DFT results

As dangling bond (backed by one Al, one Ga and one In) with Se in place of the As near the interface of Al2O3 on As-terminated In0.5Ga0.5As(001), depth 1.1 Å in the In0.5Ga0.5As, upper As-terminated (001) face against Al2O3, interface 1 by HSE06 (remark: one site in one model; not checked against measurements) => passivation reaction energy (negative if exothermic) exchanging atoms with trigonal Se and grey As (Fermi level at mid-gap of In0.5Ga0.5As) -1.00 eV